Se-substituted InSb (F-43m, 1.56% Se occupancy on the Sb site, 2.3×10²⁰ cm⁻³), periodically repeated neutral impurity, at the pure host's r2SCAN+rVV10 lattice constants, SOC not included / LAK on r2SCAN geometries (remark: not checked against measurements; the band is ill-defined at some k-points) / band velocity relative to the undoped band's (corrected for the array's band folding, at the Fermi surface) 0.99 / spectral weight kept by the unfolded band (at the Fermi surface) 95 % / share of the band on Se (at the Fermi surface) 1.2 % / share of the band on the replaced atom before doping (at the Fermi surface) 0.8 %
Se-substituted AlAs (F-43m, 1.56% Se occupancy on the As site, 3.4×10²⁰ cm⁻³), periodic dopants in charge state q = 0, undoped lattice parameters from r2SCAN, w/o SOC / HSE06 on r2SCAN geometries (remark: not checked against measurements) / band velocity relative to the undoped band's (corrected for the array's band folding, at the Fermi surface) 1.01 / spectral weight kept by the unfolded band (at the Fermi surface) 96 % / share of the band on Se (at the Fermi surface) 2.0 % / share of the band on the replaced atom before doping (at the Fermi surface) 0.6 %
InGaZnO4 (R3m) containing 1.4×10²¹ cm⁻³ of Br_O defects (2.78% of O sites), Ga–Zn layer-segregated crystal, periodically repeated neutral dopant, mirror-only (m) site next to 1 Ga and 3 Zn, fixed undoped r2SCAN cell, no spin–orbit coupling / HSE06 on r2SCAN geometries (remark: not checked against measurements) / band velocity relative to the undoped band's (corrected for the array's band folding, at the Fermi surface) 1.03 / spectral weight kept by the unfolded band (at the Fermi surface) 96 % / share of the band on Br (at the Fermi surface) 1.2 % / share of the band on the replaced atom before doping (at the Fermi surface) 1.2 %
C-substituted AlSb (F-43m, 3.12% C occupancy on the Sb site, 5.4×10²⁰ cm⁻³), periodically repeated neutral impurity, at the pure host's r2SCAN+rVV10 lattice constants, SOC not included / r²SCAN (remark: not checked against measurements) / band velocity relative to the undoped band's (corrected for the array's band folding, at the Fermi surface) 0.98 / spectral weight kept by the unfolded band (at the Fermi surface) 86 % / share of the band on C (at the Fermi surface) 0.5 % / share of the band on the replaced atom before doping (at the Fermi surface) 2.7 %
Ge_Zn-doped MgZnO2 (Pmc21) at 6.25% site fraction, 1.3×10²¹ Ge/cm³, ordered alloy, periodic neutral dopants, undoped r2SCAN lattice, site symmetry m, no SOC / LAK on r2SCAN geometries (remark: not checked against measurements; another form is close in energy, and other methods may prefer it) / band velocity relative to the undoped band's (corrected for the array's band folding, conduction band, at the level that one electron per dopant would reach) 0.93 / spectral weight kept by the unfolded band (conduction band, at the level that one electron per dopant would reach) 79 % / share of the band on Ge (conduction band, at the level that one electron per dopant would reach) 3.7 % / share of the band on the replaced atom before doping (conduction band, at the level that one electron per dopant would reach) 2.0 %
GaP (F-43m) with Be on 3.12% of the Ga sites (7.7×10²⁰ cm⁻³), periodic array of neutral dopants, at the undoped r2SCAN lattice, no spin-orbit coupling / HSE06 on r2SCAN geometries (remark: not checked against measurements) / band velocity relative to the undoped band's (corrected for the array's band folding, at the Fermi surface) 1 / spectral weight kept by the unfolded band (at the Fermi surface) 99 % / share of the band on Be (at the Fermi surface) 0.7 % / share of the band on the replaced atom before doping (at the Fermi surface) 0.8 %
ZnO (P63mc) with Ta on 6.25% of the Zn sites (2.6×10²¹ cm⁻³), periodic array of neutral dopants, at the undoped r2SCAN lattice, site symmetry 1, no spin-orbit coupling / HSE06 on r2SCAN geometries (remark: not checked against measurements; the host is distorted throughout the cell; another form is close in energy, and other methods may prefer it; its carriers are neither clearly free nor bound) / band velocity relative to the undoped band's (corrected for the array's band folding, conduction band, at the level that one electron per dopant would reach) 0.86 / spectral weight kept by the unfolded band (conduction band, at the level that one electron per dopant would reach) 53 % / share of the band on Ta (conduction band, at the level that one electron per dopant would reach) 16 % / share of the band on the replaced atom before doping (conduction band, at the level that one electron per dopant would reach) 2.7 %